[DD-PBE0 on HSE06 geometries] 4H-SiC, complex formed by substitutional beryllium on the silicon site and substitutional gallium on the silicon site, 4H polytype, charge 0, spin 1/2, on the hexagonal site of Si and the hexagonal site of Si, about C1 symmetry, nucleus: Ga with 4 C at 1.97 to 2.09 Å, part of the defect, 3.57 Å from the atom with the most spin (remark: not fully relaxed; probably depends on the cell's size): e²qQ/h for ⁶⁹Ga = 36.2 MHz, atomic spin population (Voronoi partitioning) = 0.004 electrons
[HSE] beta-Ga2O3 [C2/m, #12], complex formed by substitutional fluorine on the oxygen site and substitutional zinc on the gallium site, charge +1, spin 1/2, on the Ga site with 4 O at a mean 1.84 Å and the O site with 3 Ga at a mean 1.91 Å, about C1 symmetry, nucleus: Ga with 4 O at 1.82 to 1.90 Å, 1.9 Å from the atom with the most spin: e²qQ/h for ⁶⁹Ga = 30.2 MHz, electric field gradient asymmetry parameter = 0.69, atomic spin population (Voronoi partitioning) = -0.005 electrons, atomic s spin population ρ_s (PAW sphere) = -0.004 electrons, p-orbital spin population in the atom's PAW sphere = -0.008 electrons, d-orbital spin population in the atom's PAW sphere = 0.003 electrons
[DD-PBE0 on HSE06 geometries] wurtzite GaN [P63mc, #186], substitutional lead on the gallium site, charge 0, spin 1/2, about C3v symmetry, nucleus: Ga with 4 N at 1.92 to 1.95 Å, 1.92 Å from the atom with the most spin, mean of 3 alike: e²qQ/h for ⁶⁹Ga = -6.84 MHz, atomic spin population (Voronoi partitioning) = 0.000 electrons
[HSE] baddeleyite (ZrO2), substitutional gallium on the zirconium site, charge +1, spin 1, about C1 symmetry, nucleus: Ga with 5 O at 1.89 to 2.13 Å, part of the defect, 2.13 Å from the atom with the most spin (remark: a lower, rearranged state exists): e²qQ/h for ⁶⁹Ga = 24.9 MHz, electric field gradient asymmetry parameter = 0.84, atomic spin population (Voronoi partitioning) = -0.010 electrons, atomic s spin population ρ_s (PAW sphere) = -0.006 electrons, p-orbital spin population in the atom's PAW sphere = -0.009 electrons, d-orbital spin population in the atom's PAW sphere = 0.001 electrons
[HSE] HfZrO4 [Pc], Ga on Hf's site next to a vacancy of O, polar orthorhombic phase, Hf and Zr in alternate (001) planes, charge 0, spin 1/2, on the O site with 2 Hf and 1 Zr at a mean 2.11 Å, about C1 symmetry, nucleus: Ga with 5 O at 1.99 to 2.27 Å, part of the defect and with the most spin (remark: this charge is never the stable one): e²qQ/h for ⁶⁹Ga = 13.8 MHz, electric field gradient asymmetry parameter = 0.75, atomic spin population (Voronoi partitioning) = 0.429 electrons, atomic s spin population ρ_s (PAW sphere) = 0.168 electrons, p-orbital spin population in the atom's PAW sphere = 0.076 electrons, d-orbital spin population in the atom's PAW sphere = 0.008 electrons
[DD-PBE0 on HSE06 geometries] rutile GeO2 [P42/mnm], Ga on Ge's site next to Si on Ge's site, charge +1, spin 1, about Cs symmetry, nucleus: Ga with 6 O at 1.87 to 2.10 Å, part of the defect, 2.1 Å from the atom with the most spin: e²qQ/h for ⁶⁹Ga = 26.6 MHz, atomic spin population (Voronoi partitioning) = -0.011 electrons
[HSE] InGaZnO4 [P2/m, #10], substitutional cobalt on the gallium site, Ga and Zn ordered in rows, charge -1, spin 3/2, about Cs symmetry, nucleus: Ga with 5 O at 1.85 to 2.20 Å, 3.31 Å from the atom with the most spin, mean of 2 alike (remark: the sign means little, as η is near 1): e²qQ/h for ⁶⁹Ga = -16.1 MHz, electric field gradient asymmetry parameter = 0.99
[r²SCAN on HSE06 geometries] wurtzite AlN, complex formed by substitutional gallium on the aluminum site and a vacancy on the aluminum sublattice, charge -1, spin 1, about C1 symmetry, nucleus: Ga with 4 N at 1.91 to 1.95 Å, part of the defect, 3.78 Å from the atom with the most spin: e²qQ/h for ⁶⁹Ga = -10.6 MHz, atomic spin population (Voronoi partitioning) = -0.004 electrons
[r²SCAN on HSE06 geometries] alpha-Al2O3, complex formed by substitutional gallium on the aluminum site and substitutional yttrium on the aluminum site, charge +1, spin 1/2, about C1 symmetry, nucleus: Ga with 5 O at 1.84 to 2.10 Å, part of the defect, 2.44 Å from the atom with the most spin: e²qQ/h for ⁶⁹Ga = 25.6 MHz, atomic spin population (Voronoi partitioning) = -0.002 electrons
[HSE] quartz (SiO2) [P3221, #154], complex formed by substitutional gallium on the silicon site and copper in an interstitial position, charge +1, spin 1/2, about C1 symmetry, nucleus: Ga with 4 O at 1.74 to 1.91 Å, part of the defect, 2.8 Å from the atom with the most spin (remark: the sign means little, as η is near 1): e²qQ/h for ⁶⁹Ga = 49.2 MHz, electric field gradient asymmetry parameter = 0.97